{"formula": "α-cristobalite SiO2(101) slab with 4.9 Si-bound CH3 per nm² of surface", "case": "C atom (in C2H6N; bonded to 3 H and N; 4.6 Å above the adsorbate-free surface's top heavy atom; one of 2 alike) of reacted Sn(NMe2)4 (split into C7H21N3Sn (with CH3 from the slab, with no bond to the surface) and C2H6N (on Si)), coverage 0.61 per nm²", "xc": "r2SCAN ΔSCF on r2SCAN+rVV10 geometries", "remark": "not checked against measurements; other products may be lower", "C 1s binding energy shift with respect to C bound to 3 H and one N in gas-phase TDMASn [eV]": -0.02, "C 1s core-electron binding-energy shift excluding final-state relaxation, relative to C coordinated by 3 H and N in gas-phase Sn(NMe₂)₄ [eV]": 0.48, "final-state (screening) part of the C 1s shift (relative to C bonded to 3 H and N in gaseous Sn(NMe2)4) [eV]": -0.50}